{"compound": "ordered CdS0.5Se0.5", "space_group": "Pmn21, orthorhombic", "method": "DFT (LDA)", "lattice parameter a [Å]": 4.150, "b [Å]": 7.201, "length of lattice vector c [Å]": 6.773, "density [g/cm³]": 5.511, "mean distance to the closest neighbouring atom [Å]": 2.514, "shortest bond length from Se to its first coordination sphere [Å]": 2.581}
{"compound": "NaLiTaVO6", "space_group": "R3", "method": "DFT (LDA)", "lattice parameter a [Å]": 5.153, "length of lattice vector c [Å]": 13.36, "density [g/cm³]": 5.803, "mean distance to the closest neighbouring atom [Å]": 1.879, "shortest bond length from V to its first coordination sphere [Å]": 1.741, "longest V bond length in the first coordination shell [Å]": 1.741}
{"compound": "SnSSe", "space_group": "P2/m, monoclinic", "system": "under uniaxial strain of +1% in the [001] direction", "method": "PBE+D3(BJ)", "lattice parameter a [Å]": 5.903, "b [Å]": 3.750, "length of lattice vector c [Å]": 6.556, "density [g/cm³]": 5.257, "mean distance to the closest neighbouring atom [Å]": 2.643, "shortest bond length from Se to its first coordination sphere [Å]": 2.707}
{"compound": "CrCuAgO3", "space_group": "Pnna, orthorhombic", "method": "PBE+U", "lattice parameter a [Å]": 5.553, "b [Å]": 5.951, "length of lattice vector c [Å]": 8.451}